(101̄0)-oriented WPt₅ surface [#155], 6.9 Å thick film | DFT (PBEsol) | computed band gap: 0.00 eV
La5Pb3Se [P63/mcm], neutral Se-on-Pb antisite, 36-atom cell | r2SCAN+SOC | density of states within about 0.4 eV of the Fermi level: 0.733 states/eV per atom
NbIr [#62] | DFT (r2SCAN) | density of states within about 0.4 eV of the Fermi level: 0.627 states/eV per atom
Mo2Re2S5Te3 [Pm], neutral Te vacancy (site 3 of 3), 48-atom cell, from the pure elements | MS-B86bl (remark: doubtful: it includes the strain energy of another functional's geometry) | formation energy: 0.63 eV
SrCaTi2O6 [I-42m], (100) surface, 8.1 Å film | hybrid DFT (HSE06) | computed smallest direct gap: 3.913 eV
Pd₆SnTe₂ [#157] | hybrid DFT (HSE06) | density of states within about 0.4 eV of the Fermi level: 0.367 states/eV per atom
(100)-oriented BaZnIn₃ surface [#107], 7.1 Å thick film | DFT (PBEsol) | surface energy: 0.75 J/m2
(112̄0)-oriented MnSe surface [#194], 3.8 Å thick film | DFT (PBEsol) (remark: not the ground state) | mean distance to the nearest neighbour: 2.493 Å | distance between the film's outermost nuclei: 2.502 Å | shortest distance between two atoms: 2.493 Å
Ge₄S₆TeSe, 2D slab | HSE12 | computed band gap: 0.00 eV
(100)-oriented BaMnFeAs₂ surface [#119], 7.9 Å thick film | r2SCAN+rVV10 (remark: doubtful) | net magnetic moment: 1.43 μB/atom
Fe2Al [I41/amd], (110) surface, 5.0 Å film | HISS | computed band gap: 0.00 eV
PtSSe, Se-site I in a sheet, 1-in-12 replacement | DFT (r2SCAN) (remark: doubtful: a missing or small moment may come from starting with too little spin, or none) | computed gap between filled and empty levels: 0.000 eV
SrCuBi [P-6m2], (11-20) surface, 13.6 Å film | r2SCAN+rVV10+SOC (remark: doubtful: it includes the strain energy of another functional's geometry) | surface energy: 0.87 J/m2
Mg₂CdZn₃S₆ [#157] | GLLB-SC | hole mass (harmonic mean over directions): 0.583 m_e
(010)-oriented Ni₄GeSi₃ surface [#31], 10.4 Å thick film | DFT-LDA | computed band gap: 0.00 eV
(100)-oriented Sc₄Ga₂O surface [#139], 10.4 Å thick film | DFT-LDA | work function: 3.29 eV